Simulation summary

crystal; symmetry; system; method; remark; result
Ni10Al2SeS3; Amm2; -; DFT (LDA); -; DOS near EF (about ±0.4 eV) 0.565 states/eV per atom
TiPd2Zn; I4/mmm; -; r2SCAN+D3(BJ); doubtful: the average over energy may be far from the value at the Fermi level itself, and can even change the other way; DOS near EF (about ±0.4 eV) 0.701 states/eV per atom
Y4FeGe8; Pmm2; Si-for-Ge substitution (Si_Ge) (site 1 of 8), site fraction 1/16; r2SCAN+rVV10; -; "DOS near EF (about ±0.4 eV) 0.417 states/eV per atom; spin polarization P close to the Fermi level -16.27 %"
TiTa2Mo5; I4/mmm; -; DFT (r2SCAN); -; DOS near EF (about ±0.4 eV) 0.794 states/eV per atom
La2BiTe; R-3m; -; BLYP; -; DOS near EF (about ±0.4 eV) 0.537 states/eV per atom
BaAu2Sn; P6_3/mmc; Cu-for-Au substitution (Cu_Au), 25% Cu doping; DFT (r2SCAN); -; DOS near EF (about ±0.4 eV) 0.394 states/eV per atom
ordered InTe0.5Se0.5; R-3m; P-for-Se substitution (P_Se), site fraction 1/7; DFT (r2SCAN); -; DOS near EF (about ±0.4 eV) 0.425 states/eV per atom
La3HfBi5; P6_3/mcm; Pb-for-Bi substitution (Pb_Bi) (7-fold site), 5% Pb doping; HISS; -; DOS near EF (about ±0.4 eV) 0.251 states/eV per atom
Sr2TiRuO6; Fm-3m; vanadium-for-Ru substitution, site fraction 1/4; DFT-PBEsol; -; "DOS near EF (about ±0.4 eV) 0.252 states/eV per atom; spin polarization P close to the Fermi level -50.97 %; M_tot per cell 4.935 μB; maximum local spin moment 0.996 μB"
La2ZrPd9; P4/mmm; neutral Pd vacancy (V_Pd) (site 4 of 4), 24-atom supercell; DFT (r2SCAN); -; DOS near EF (about ±0.4 eV) 0.215 states/eV per atom
VZn2CdGa3; C2/m; -; GAM; -; DOS near EF (about ±0.4 eV) 0.355 states/eV per atom
TiTaNb; P3m1; -; r2SCAN+SOC; -; DOS near EF (about ±0.4 eV) 1.353 states/eV per atom
Au2Ag; Cmcm; neutral Ag vacancy (V_Ag), 36-atom supercell; DFT-PBEsol; -; DOS near EF (about ±0.4 eV) 0.278 states/eV per atom
InGa3; P4mm; Cd substituting for In, 1 in 8; vdW-DF-cx; doubtful; DOS near EF (about ±0.4 eV) 0.381 states/eV per atom
Ta5BGe3; P6_3/mcm; neutral Ta vacancy (V_Ta) (8-fold site), 36-atom supercell; HSE03; -; DOS near EF (about ±0.4 eV) 0.348 states/eV per atom
Ti3GeN; Cmcm; neutral N self-interstitial (N_i), 30-atom supercell; DFT-PBEsol; -; DOS near EF (about ±0.4 eV) 0.540 states/eV per atom
L12 AuCu3; -; -; DFT (LDA); -; DOS near EF (about ±0.4 eV) 0.270 states/eV per atom
Zr4NbNi5Sn5; R3m; Al-for-Sn substitution (Al_Sn) (site 5 of 5), site fraction 1/15; r2SCAN+SOC; -; DOS near EF (about ±0.4 eV) 0.248 states/eV per atom
anticotunnite magnesium silicide; -; Ge-for-Si substitution (Ge_Si), site fraction 1/16; DFT (r2SCAN); -; DOS near EF (about ±0.4 eV) 0.168 states/eV per atom
CaNiRuGe2; I-4m2; Mo-for-Ru substitution (Mo_Ru), site fraction 1/5; DFT-PBEsol; -; DOS near EF (about ±0.4 eV) 0.462 states/eV per atom
AgSn5; Fmmm; neutral Ag vacancy (V_Ag), 24-atom supercell; DFT (LDA); -; DOS near EF (about ±0.4 eV) 0.453 states/eV per atom
BaScV2O8; P-3m1; neutral Ba self-interstitial (Ba_i), 36-atom supercell; hybrid DFT (HSE06); -; "DOS near EF (about ±0.4 eV) 0.218 states/eV per atom; spin polarization P close to the Fermi level -34.14 %; M_tot per cell 1 μB; maximum local spin moment 0.227 μB"
AuCu5; Cmmm; neutral Au vacancy (V_Au), 36-atom supercell; hybrid DFT (HSE06); -; DOS near EF (about ±0.4 eV) 0.230 states/eV per atom
Ta15Sc2Nb13C15; Cm; far configuration; HISS; -; DOS near EF (about ±0.4 eV) 0.251 states/eV per atom